Calculated properties

[DFT-r2SCAN] (11-20)-oriented GdZnPO surface (space group R-3m, No. 166), 9.7 Å slab: largest local spin magnetic moment μ_spin = 6.916 Bohr magnetons
[DFT-HSE06] WGe2 (space group I4/mmm): DOS near E_F (about ±0.4 eV) = 0.159 states/eV per atom
[r2SCAN+D3(BJ)] 4H-silver (space group P63/mmc, No. 194): DOS near E_F (about ±0.2 eV) = 0.262 states/eV per atom, mean magnitude of the group velocity on the Fermi surface = 14.28 10⁵ m/s
[EAM (force field)] Fe2PtCo5Ni (space group Cm, No. 8): volume per atom = 11 Å3/atom
[DFT-HSE06] (11-20)-oriented ordered W0.5Mo0.5AlN2 surface (space group P3m1, No. 156), 4.5 Å slab: computed electronic band gap = 0.6 eV
[r2SCAN+rVV10] Ru3CuAl6 (space group Amm2, No. 38), neutral aluminum vacancy (V_Al) (site 3 of 6), vs. pure elements, 30 atoms/cell: formation energy E_f = 2.4 eV
[DFT-HSE06] Zr2Sb (space group I4/mmm, No. 139), neutral antimony vacancy (V_Sb), 30-atom supercell: DOS near E_F (about ±0.4 eV) = 0.600 states/eV per atom
[r2SCAN+D3(BJ)] Fe2Te (space group P-3m1, No. 164): DOS near E_F (about ±0.4 eV) = 0.491 states/eV per atom, DOS spin polarization near E_F = -31.24 %, largest local spin magnetic moment μ_spin = 2.969 Bohr magnetons